| crystal | space group | method | remark | result |
|---|---|---|---|---|
| Nb₂Zn | I4/mmm | PBEsol | - | phonon-limited resistivity at 300 K 42.2 μΩ cm |
| SrCuSn₂Si | I4mm | PBEsol | - | calculated band gap 0.00 eV |
| Sb₃As | R3̄m | SevenNet-l3i5 (machine-learned potential) | - | formation energy 0.01 eV/atom |
| RbAlF₄ | P4/mmm | LDA | without LO-TO splitting | highest zone-center phonon frequency 683 cm-1 |